- bare β-Mo2N(001) versus amorphous HfO2 with 6.7 OH per nm², initial uptake of tetrakis(dimethylamido)hafnium with no inhibitor, precursor at 10 Pa: transition-state theory on optB88-vdW//r²SCAN+rVV10 (no better than guessing on published processes) (remark: r2SCAN+rVV10 missed its lab check on sticking probabilities; first steps on ideal surfaces, not a film's selectivity; one patch of a glass that a learned potential made; the slab has a lower form; this approach missed its lab check on selectivity; uptake on Mo2N(001) may be too high) log10 of the uptake rate ratio, Mo2N(001) versus HfO2, 150 °C 0.0, log10 of the uptake rate ratio, Mo2N(001) versus HfO2, 250 °C 0.0, log10 of the uptake rate ratio, Mo2N(001) versus HfO2, 350 °C 0.0